Calculations on the reaction cyclo[C(CF3)CHC(CF3)OSiHO]* → SiHOC(CF3)(CHC(CF3)(O))* on Ir(111) with rev-vdW-DF2 (remark: not checked against measurements) yield a surface reaction energy ΔE, each adsorbate in its own cell of 0.48 eV.
With r2SCAN+rVV10//rev-vdW-DF2, we obtain for the reaction acac* → CH3C(O)CHC(CH2)O* + H* on Al/Ru-terminated RuAl(110) (acac: acetylacetonate) (remark: not checked against measurements; the slab's lower magnetic state isn't used) a surface reaction energy ΔE, each adsorbate in its own cell of -0.32 eV.